Q: What does SevenNet-l3i5 (machine-learned potential) give for a neutral P vacancy in TaNb3As2P2 (space group C2) (32-atom cell, from the pure elements)?
A: The formation energy is 3.55 eV.

Task: estimate the DFT (PBEsol) result for a neutral interstitial N atom (N_i) in VPt2Pd (space group P4/mmm) (32-atom cell, from the pure elements).
Answer: formation energy 1.51 eV

Q: What does HSE06 hybrid DFT give for the neutral Te vacancy (V_Te) (site 2 of 2) in Y6Si2PTe3 (space group C2/m) (36-atom cell, from the pure elements) (remark: doubtful: it includes the strain energy of another functional's geometry)?
A: The formation energy is 4.14 eV.

Task: estimate the r2SCAN+D3(BJ)-ATM result for the neutral Si vacancy (V_Si) (6-fold site) in MgScPt4Si2 (space group Amm2) (24-atom cell, from the pure elements).
Answer: formation energy 2.43 eV

Q: What does PET-OMAD-S (machine-learned potential) give for the neutral Au vacancy (V_Au) in CaLaAuCu (space group F-43m) (32-atom cell, from the pure elements)?
A: The formation energy is 1.92 eV.

Q: What does DFT (PBEsol) give for a neutral N interstitial in Sr3MnN3 (space group Cmcm) (28-atom cell, from the pure elements)?
A: The formation energy is 0.11 eV.

Q: What does MACE-MPA-0 (machine-learned potential) give for the neutral N vacancy (V_N) (next to 3 Ge and 1 Sn) in ordered Sn0.5Ge2Si0.5N4 (space group F-43m) (28-atom cell, from the pure elements)?
A: The formation energy is 1.22 eV.

Q: What does mBEEF give for a neutral Br-on-Cl antisite defect (Br_Cl) in RbBrCl2 (space group R-3m) (48-atom cell, from the pure elements) (remark: doubtful: it includes the strain energy of another functional's geometry)?
A: The formation energy is 0.34 eV.

Q: What does r2SCAN meta-GGA give for a neutral Ca-on-Cu antisite in SrCaCu2P2 (space group P-3m1) (24-atom cell, from the pure elements)?
A: The formation energy is 1.74 eV.

Q: What does HSE06 hybrid DFT give for the neutral N vacancy (V_N) (site 1 of 4) in ordered Ta0.25Nb1.75N (space group P3m1) (48-atom cell, from the pure elements) (remark: doubtful: it includes the strain energy of another functional's geometry)?
A: The formation energy is 3.32 eV.

Q: What does r2SCAN-L give for a neutral Y-on-Al antisite in MgYScAl (space group F-43m) (32-atom cell, from the pure elements) (remark: doubtful: it includes the strain energy of another functional's geometry)?
A: The formation energy is 2.51 eV.

Q: What does optB86b-vdW give for a neutral In vacancy (4-fold site) in CuBiIn4Se8 (space group R3m) (28-atom cell, from the pure elements) (remark: doubtful: it includes the strain energy of another functional's geometry)?
A: The formation energy is 2.45 eV.